| Formula | Symmetry | Functional | Polycrystalline shear wave velocity [km/s] | θD from the mean sound velocity [K] |
|---|---|---|---|---|
| In₃AlP₂Sb₂ | Pm | DFT-PBEsol | 2.342 | 255.9 |
| Gd3RbNa2S6 | C2/m | DFT-HSE06 | 2.478 | 278.7 |
| SrIrF₆ | R3̄ | DFT-PBEsol | 1.289 | 157.3 |
| V2IrRh5 | I4/mmm | PET-OMAD-S (machine-learned potential) | 3.692 | 514.8 |
| HfTa₃In₈ | I4/mmm | MACE-MPA-0 (machine-learned potential) | 1.722 | 206.2 |
| Y2AlGaO6 | P21/c | MACE-MPA-0+D3(BJ) (machine-learned potential) | 4.178 | 628.3 |
| In2PAs | P21/m | DFT-PBEsol | 2.335 | 258.1 |
| CdZnHg₂STe₃ | Amm2 | DFT-PBEsol | 1.541 | 165.5 |
| ordered Nb₃Mo₁.₅W₀.₅ | Amm2 | PET-OMAD-S (machine-learned potential) | 2.303 | 303.0 |
| Na₂AgBi | Cmcm | DFT-r2SCAN | 1.615 | 177.1 |
| Rb₂KNaPt₂C₄ | Cm | DFT-PBEsol | 1.900 | 220.6 |
| Cs₃Au₂Br | Immm | DFT-PBEsol | 0.960 | 89.31 |
| Ca₆S₅Te | C2/m | DFT-PBEsol | 3.498 | 401.1 |
| MoPdSe₄ | P2₁/c | DFT-PBEsol | 2.717 | 338.5 |
| BiAsTe₃ | P2₁/m | DFT-PBEsol | 1.387 | 145.3 |
| Sr₂YAgS₄ | P2/m | DFT-PBEsol | 2.539 | 295.6 |